DFT results

r2SCAN+rVV10 run on vacuum-separated Hf0.5Zr0.5O2 (101) slab containing 8 cation planes and constructed from the non-centrosymmetric orthorhombic structure (space group Pca2_1), polar axis along c, alternating Hf/Zr layers, 1 F⁻ added to the positive face and 1 F substituted for O on the negative face per 1×2 cell (74 Å²) (remark: not checked against measurements) finished: effective CN in cation plane 1, counted from the surface toward which the polarization points = 5.4, effective CN in cation plane 2, counted from the surface toward which the polarization points = 6.5, effective CN in cation plane 3, counted from the surface toward which the polarization points = 6.8, effective CN in cation plane 4, counted from the surface toward which the polarization points = 6.8, effective CN in cation plane 5, counted from the surface toward which the polarization points = 6.7, effective CN in cation plane 6, counted from the surface toward which the polarization points = 6.8
PBE0-D3(BJ)//ωB97X-D3(BJ) run on gas-phase dissociation GeEtCl3 → GeEtCl2 + Cl (remark: not checked against measurements) finished: energy required to break the bond at T = 0 K = 3.96 eV
r2SCAN+rVV10 run on zb-GaN:Zn,Zr with Zn on 8.33% and Zr on 8.33% of cation sites, 0 GPa, Ga40Zn4Zr4N48 quasirandom supercell, single configuration (remark: the same calculation in HSE06 missed its lab check) finished: theoretical E_g (counting any defect levels) = 1.73 eV
PBE0-D3(BJ) run on gas-phase reaction W(OiPr)6 → WH(OiPr)5 + Me2CO (remark: not checked against measurements) finished: reaction enthalpy at 298 K = 153.5 kJ/mol, ΔS(298 K, 1 bar) for the reaction = 219 J/(mol K)
PBE0-D3(BJ) run on gaseous SiCl3(hfac), hfac: hexafluoroacetylacetonato finished: shortest Si–Cl bond distance between the central atom and a ligand = 2.006 Å, r_max(Si–Cl), central atom to ligand = 2.021 Å, shortest Si–O bond distance between the central atom and a ligand = 1.643 Å, r_max(Si–O), central atom to ligand = 3.121 Å, partial charge on the central Si from IAO population analysis = 1.31 e, q(Si) of the central atom from Bader analysis = 3.06 e
r2SCAN-D4/SMD//B3LYP-D4 run on the aqueous cleavage of the Si-C bond of Si(CH2SiH3)2(OH)-CH2SiH3 (a cluster model of SiC or SiCO) by HF, 3 further explicit waters, etchant at 1 mol/L, an alternative to the lowest path found, associative path (remark: this method missed its lab check) finished: Gibbs free energy barrier at 25 °C (largest rise from the reactants or any preceding minimum) = 152.9 kJ/mol
DFT-r2SCAN run on amorphous In2O3, O atom (bonded to 3 In; 3.13 Å from the defect) at an O vacancy holding one H (charge +1; as H on metal; the missing O was bonded to 4 In; nearest metals In at 1.8 Å, In at 2.6 Å, In at 2.6 Å, In at 3.6 Å and In at 3.6 Å) (remark: not checked against measurements; a learned potential made the glass; includes a lasting rearrangement of the glass; without the cell's charged background, about 0.2 eV higher per unit of positive charge; with the core hole its sign may differ) finished: initial-state O 1s core-level shift (CLS) from the mean O binding energy in the defect-free film = -0.27 eV, initial-state contribution to the O 1s binding energy shift, referenced to the same atom with no defect present = -0.05 eV
optB88-vdW on rev-vdW-DF2 geometries run on bare Cu(111), ordered monolayer of the phosphonic acid C12H24F3O3P (R-PO(OH)2 → RPO3H* + ½ H2, R = 12,12,12-trifluorododecyl), 3.64 molecules per nm², 1 per cell (remark: this kind of calculation missed its lab check; such changes were mostly too negative; noisy by about 0.05 eV) finished: WF shift vs. uncoated substrate = 0.35 eV
DFT-r2SCAN run on hexagonal Ti2CS (#194) finished: unit-cell parameter a = 3.203 Å, lattice parameter c = 11.222 Å [experimental value: a = 3.209, c = 11.21 Å (Ti4C2S2 type, 298 K)]
HISS + transition-state theory with a kT/h prefactor run on an O vacancy near the interface of amorphous Al2O3 on amorphous InGaZnO4, 0.7 Å into the amorphous InGaZnO4 from interface 2, total charge +2, reaction: H in the O vacancy + H on a nearby anion → the vacancy + H2 (remark: one path at one site in one model; may include a change elsewhere in the stack; not checked against measurements) finished: log10 of the forward rate constant (s⁻¹) from the ZPE-corrected barrier at 125 °C = -2.0, log10 of the forward rate constant (s⁻¹) from the ZPE-corrected barrier at 400 °C = 4.3, decadic logarithm of the ZPVE-corrected rate constant of the reverse reaction in s⁻¹ at 125 °C = 8.7, decadic logarithm of the ZPVE-corrected rate constant of the reverse reaction in s⁻¹ at 400 °C = 10.6
DD-PBE0 on HSE06 geometries run on silicon-I, C-Ge pair (C_{i}–Ge_{Si}), charge state -1, total spin 1/2, point group approx. Cs finished: combined contribution of all carbon atoms to the net spin magnetisation = 0.01 electrons, combined contribution of all germanium atoms to the net spin magnetisation = 0.00 electrons, combined contribution of all silicon atoms to the net spin magnetisation = 0.98 electrons
rev-vdW-DF2//r2SCAN+rVV10 run on clean Si(001)-2×1, reaction SiHCl3(g) → SiCl3* + H* (dissociative adsorption; SiCl3 goes to the Ge atom and H to the Si atom) at neighbouring atoms of two dimers in one row (bare Si and bare Ge), 2.36 nm² cell (remark: not checked against measurements) finished: energy of adsorption before reaction, with negative values for bound states = -0.41 eV
optB88-vdW//rev-vdW-DF2 run on step in which adsorbed N(CH3)2 and adsorbed O react to give adsorbed CH3NCH2 and adsorbed OH on Ru(0001) (remark: the same calculation in rev-vdW-DF2 missed its lab check) finished: barrier height from the separately adsorbed reactants = 1.45 eV
DFT-PBEsol run on alpha-Ga2O3 (R-3c), C on Ga's site, charge +1, C relaxed off the site finished: distance r(C–O) to the 3 nearest O atoms adjacent to C or to its site before relaxation = 1.30 Å, C–O stretching force constant for the 3 nearest O atoms among the neighbors of C and of its initial site = 28.6 eV/Å², length of the 4th to 6th shortest C···O contacts among O atoms neighboring C or its site before relaxation = 2.87 Å, longitudinal spring constant between carbon and its 4th through 6th nearest oxygen atoms among the neighbors of its relaxed and initial positions = -0.6 eV/Å²
DD-r2SCAN run on polar orthorhombic hafnium oxide (#29), O self-interstitial (O_{i}), lowest-energy configuration for each charge state (remark: not checked against measurements) finished: transition level (0/-2) above E_v = 2.71 eV, pressure coefficient of the (0/-2) transition level relative to the valence band maximum = 4 meV/GPa, linear pressure coefficient of E_CBM − ε(0/-2) = 7 meV/GPa
transition-state theory with Eckart tunneling on PW6B95-D3(BJ)//ωB97X-D3(BJ) run on gas-phase reaction MoCl5 + Si(OH)(OSiH3)3 → Mo(OH)Cl4 + SiCl(OSiH3)3, second reactant: a molecular model of a lone silanol; surface modeled: silica (remark: not checked against measurements) finished: log10 of the high-pressure-limit rate constant (cm³ molecule⁻¹ s⁻¹) at 100 °C = -23.2, log10 of the high-pressure-limit rate constant (cm³ molecule⁻¹ s⁻¹) at 200 °C = -22.1, log10 of the high-pressure-limit rate constant (cm³ molecule⁻¹ s⁻¹) at 300 °C = -21.3, log10 of the high-pressure-limit rate constant (cm³ molecule⁻¹ s⁻¹) at 400 °C = -20.7
vdW-DF2 run on GaEt3 adsorbed on bare Mo(110), coverage 0.89 per nm², intact (remark: the same calculation in r2SCAN+rVV10 missed its lab check; at best metastable, as a reacted form is lower in r2SCAN+rVV10) finished: adsorbate binding energy E_b (more negative = stronger binding) = -1.04 eV
B3LYP-D4/C-PCM run on transition state in the aqueous cleavage of the Si-O bond of Si(CH3)3-OSiH3 (a cluster model of a low-k organosilicate) by HF with H3PO4, 3 further explicit waters, etchant at 1 mol/L, its parts already together, direct path with no adduct; at this point: Si-F forms, Si-O breaks and 4 H transfers finished: Si–O(leaving group) distance = 1.894 Å, magnitude of the imaginary wavenumber = 155 1/cm, length of the partially formed Si-F bond = 1.987 Å, angle of the bond being formed to the leaving-group bond = 175 degrees
scalar-relativistic CCSD(T) run on isolated neutral Cl–Rh diatomic system, lowest potential curve found, separated-atom asymptote set to zero (remark: not checked against measurements) finished: pair interaction energy at an interatomic distance of 0.3 Å = 5438.3 eV, pair interaction energy at an interatomic distance of 0.35 Å = 3777.3 eV, pair interaction energy at an interatomic distance of 0.4 Å = 2629.2 eV, pair interaction energy at an interatomic distance of 0.45 Å = 1880.3 eV, pair interaction energy at an interatomic distance of 0.5 Å = 1382.7 eV, pair interaction energy at an interatomic distance of 0.6 Å = 795.0 eV
LAK on r2SCAN geometries run on Si3Ge:In (P-4m2, [In] = 7.5×10²⁰ cm⁻³, 2.08% of Si sites), ordered alloy, periodic array of neutral dopants, site beside 2 Si and 2 Ge, at the undoped r2SCAN lattice, site symmetry mm2, no spin-orbit coupling (remark: the same calculation in HSE06 missed its lab check; another form is close in energy, and other methods may prefer it) finished: theoretical energy gap change due to doping, between the band edges of host character = -0.132 eV
DFT-r2SCAN run on a-InGaZnO4 obtained at a quenching rate of 3 K ps⁻¹, O atom (bonded to 1 In and 2 Ga; 2.95 Å from the defect) at an O vacancy (charge +2; the missing O was bonded to 2 In, 1 Ga and 1 Zn; nearest metals In at 2.4 Å, In at 2.5 Å, Zn at 2.5 Å, Ga at 2.9 Å and Ga at 3.4 Å) (remark: not checked against measurements; a learned potential made the glass; without the cell's charged background, about 0.2 eV higher per unit of positive charge; with the core hole its sign may differ) finished: initial-state O 1s core-level shift (CLS) from the mean O binding energy in the defect-free film = 0.33 eV, initial-state contribution to the O 1s binding energy shift, referenced to the same atom with no defect present = -0.13 eV
HSE06 (relaxed in HSE06) run on amorphous indium zinc oxide (1:2 In:Zn) with one O replaced by N, O site, d(Zn–O) = 1.86, 1.90, 1.90 Å in the defect-free cell (remark: a learned potential made the glass; not checked against measurements, and a related check on crystals missed; one site in one model) finished: reaction energy E_r for occupying the vacant O site from ½N2 (charge state going from 0 to -1, electron chemical potential at the CBM, negative if downhill) = 1.32 eV, reaction energy E_r for occupying the vacant O site from ½N2 (charge state going from +2 to -1, electron chemical potential at the CBM, negative if downhill) = 0.87 eV
r2SCAN+rVV10 run on CHF3 adsorption complex on clean W(110), undissociated, 0.88 molecules/nm² (remark: this method missed its lab check) finished: adsorbate binding energy E_b (more negative = stronger binding) = -0.26 eV
r2SCAN-D4//ωB97X-D3(BJ) run on gaseous MoCp(CO)2, name: dicarbonyl(cyclopentadienyl)molybdenum finished: vertical ionization energy = 7.20 eV
DFT-r2SCAN run on wurtzite-structure Al0.75Sc0.25N with 8.33% of its cation sites occupied by Ga, (0001) film with ε_xx = ε_yy = +1% in the film plane, one Al32Sc12Ga4N48 SQS supercell, all dipoles reversed together via the layered hexagonal structure finished: spontaneous polarisation along c, taken as half the switched charge = 112.5 μC/cm²
r2SCAN-D4//ωB97X-D3(BJ) run on gas-phase reaction e + AsO2(OH) → AsO(OH) + O⁺ + 2e (remark: not checked against measurements) finished: thermodynamic threshold energy at 0 K = 16.69 eV
PBEsol + defect scattering theory run on Ag (Fm-3m), off-center O on Ag's site finished: specific residual resistivity (dilute limit) = 7.58 μΩ cm per at.%
DFT-r2SCAN run on N dangling bond (back-bonded to two Ga and one Al) with added H near the Al2O3/Al0.25Ga0.75N(0001) interface, depth 1.3 Å in the Al0.25Ga0.75N, N-polar (000-1) face against Al2O3, interface 2 (remark: one site in one model; this method missed its lab check) finished: N-H bond distance, charge state 0 = 1.022 Å, harmonic N-H stretch wavenumber, charge state 0 = 3423 1/cm, anharmonic N–H stretch-mode frequency at charge state 0 = 3275 1/cm, harmonic N-D bond-stretching wavenumber, charge state q = 0 = 2501 1/cm, anharmonic fundamental N–²H stretch wavenumber, charge state 0 = 2422 1/cm
r2SCAN-D4//ωB97X-D3(BJ) run on gas-phase dissociative ionization e⁻ + GePhCl3 → GePhCl2⁺ + Cl + 2 e⁻ (remark: not checked against measurements) finished: thermodynamic threshold energy at 0 K = 11.13 eV
r2SCAN-D4/SMD//B3LYP-D4 run on attack by H2O2, with retention of its O–O bond, that ruptures the Y–O bond of an Y(OH)F(H2O)-OY(OH)2(H2O) cluster representing Y2O3 in aqueous medium, with 3 extra explicit water molecules and 1 M etchant, route where the new group first attaches to the metal (remark: this method missed its lab check; the change with temperature is unreliable; the metal has fewer neighbors than in many solids, so may react far more easily than its film; the metal may hold too few waters; ωB97M-V's barriers on metals are below measured ones; forms with a further bridge, which can be much lower, were left out) finished: decadic logarithm of the Eyring–Polanyi rate per bond in s⁻¹ at 80 °C with etchant at 1 mol dm⁻³ = 7.9
LC-ωPBE-D3(BJ)/SMD//B3LYP-D4 run on aqueous Si-O scission with OH⁻ as the etching species (Si(OH)3-OSi(OH)3 cluster for SiO2), associative pathway, 3 additional explicit waters, etchant concentration 1 mol/L (remark: this method missed its lab check) finished: Gibbs free energy barrier at 25 °C (largest rise from the reactants or any preceding minimum) = 45.3 kJ/mol, decadic logarithm of the Eyring–Polanyi rate per bond in s⁻¹ at 25 °C with etchant at 1 mol dm⁻³ = 4.8
transition-state theory on HSE06-D3(BJ)//r2SCAN+rVV10 run on non-crystalline Al2O3 bearing 7.2 fluorine atoms per nm², etch step *AlF2 + HCl(g) → *AlF2-Cl + H (on 1 O) (HCl splitting its H-Cl bond), starting site geometry: one Al bound to F (1.65 Å), F (1.72 Å), O (1.79 Å) and O (1.82 Å), cell area: 1.11 nm² (remark: not checked against measurements; one patch of a glass that a learned potential made; one site of one small amorphous model; the surface is metastable, as it has a lower form) finished: log10 of the reaction rate per free site in s⁻¹ from the gas phase at 1 Torr and 250 °C = 0.1, log10 of the reaction rate per free site in s⁻¹ from the gas phase at 1 Torr and 600 °C = 1.1, common logarithm of the rate coefficient in s⁻¹ for crossing the barrier from the adsorbed state at 25 °C = -2.3, common logarithm of the rate coefficient in s⁻¹ for crossing the barrier from the adsorbed state at 250 °C = 4.0, common logarithm of the rate coefficient in s⁻¹ for crossing the barrier from the adsorbed state at 600 °C = 7.4